Computed values

crystal, theory, remark, ΔE_ads from the free atom (negative = exothermic) [eV]
single Mo atom adsorbed on a pseudomorphic Co bilayer on Cu(100), r²SCAN+rVV10, this method missed its lab check on metal adatoms; functionals disagree on its spin; the added element's arrangement is assumed, -3.118